Computed values

CH$_{3}$C(O)CC(CH$_{3}$)O/Ir(211)
functional: rev-vdW-DF2
shortest bond from adsorbate O to surface Ir: 2.02 Å
shortest bond from adsorbate C to surface Ir: 2.00 Å
longest C-C bond length within the adsorbate: 1.51 Å
C-O bond length within the adsorbate: 1.29 Å